Calculated properties

compound & symmetry & case & method & remark & result \\
\hline
rhombohedral ordered GeS$_{0.5}$Se$_{0.25}$Te$_{0.25}$ & R3m, rhombohedral & (11$\bar{2}$0) slab, 7.8 Å film & GGA-PBEsol & - & calculated minimum vertical band gap 0.893 eV \\
rhombohedral In$_{4}$BiSb$_{3}$S$_{8}$ & R$\bar{3}$m, rhombohedral & - & BEEF-vdW & doubtful: it includes the strain energy of another functional's geometry & ΔE$_{mix}$ vs. R$\bar{3}$m InBiS$_{2}$ and R$\bar{3}$m InSbS$_{2}$ -0.561 meV atom⁻¹ \\